First-principles data

Compound & Symmetry & System & Functional & Result \\
\hline
Au$_2$AgGe$_2$Si$_3$P$_6$ & I-42m & temperature: 900, bands: hse06, carriers: holes, doping: 19 & AMSET without the carriers' screening of phonons (r2SCAN's bands fitted to HSE06's, with spin-orbit coupling) & fraction of hole scattering due to polar phonons in the pure crystal at 900 K 76 %; hole POP scattering rate at 900 K (undoped crystal) 49.3 per ps; AMSET electrical conductivity at 900 K for a hole concentration of 10¹⁹ cm⁻³ 63 S/cm; p-type Seebeck coefficient S (10¹⁹ cm⁻³, 900 K, AMSET) 448 μV K⁻¹ \\
half-Heusler CoTiSb & - & - & AMSET without the carriers' screening of phonons (r2SCAN's bands fitted to HSE06's, with spin-orbit coupling) & fraction of hole scattering due to polar phonons in the pure crystal at 900 K 86 %; best-to-worst-axis S²σ ratio at 900 K from AMSET, at the hole concentration that maximises the best-axis S²σ 1.0; AMSET best-axis power factor S²σ at optimal hole doping at 900 K 64.3 μW/(cm K²); AMSET electrical conductivity at 900 K for a hole concentration of 10¹⁹ cm⁻³ 15 S/cm; AMSET carrier mobility at a p-type doping level of 10¹⁹ cm⁻³ and T = 900 K 9 cm2/V·s \\